Computed values

compound, symmetry, method, enthalpy of formation [eV/atom]
Ca2IrN2, "I4/mmm, no. 139", DFT-r2SCAN, -0.81
PdPtZn, "I4mm, no. 107", DFT-r2SCAN, -0.46
NaSe4Tl2U, "P2/m, no. 10", r2SCAN+rVV10, -1.04
ordered Nb2W2.5Mo0.5, "P4/mmm, no. 123", DFT-r2SCAN, -0.04
MgMnPd14, "P4/mmm, no. 123", DFT-r2SCAN, -0.22
natrochalcite-type H3NaNi2O10S2, -, r2SCAN+U, -1.54
YHg3, P63/mmc, DFT-r2SCAN, -0.42
InNi2Ti2, "P42/mnm, no. 136", DFT-r2SCAN, -0.44
AgCl6MnNa, "C2, no. 5", r2SCAN+U+rVV10, -1.17
As4HfSc2Zr, "P2/m, no. 10", DFT-r2SCAN, -1.41
C13H17ClN4O, "P-1, no. 2", r2SCAN+rVV10, -0.17
AlAsCa, "Pnma, no. 62", DFT-r2SCAN, -0.90
Bi2MoS, "C2/m, no. 12", r2SCAN+rVV10, -0.31
Li3PmSm2Te6, C2/m, r2SCAN+rVV10, -1.53
CoGeNi, "P63/mmc, no. 194", DFT-r2SCAN, -0.13
Fe3Pd13, "Amm2, no. 38", DFT-r2SCAN, -0.13
Y8GeAs3Te3, R-3m, r2SCAN+rVV10, -1.53
Cr4GeTe8, F-43m, r2SCAN+rVV10, -0.34
Fe2Li6O7, "P-1, no. 2", r2SCAN+U, -1.90
NaTb(SO4)2·H2O, "P3121, no. 152", DFT-r2SCAN, -2.02
silver hexafluorotantalate, "P42/mcm, no. 132", DFT-r2SCAN, -2.97
In10IrS10, "Pbam, no. 55", r2SCAN+rVV10, -0.63
CN2NaRb, "P2/c, no. 13", DFT-r2SCAN, -0.52
Co3Ir5, "Cmmm, no. 65", DFT-r2SCAN, 0.06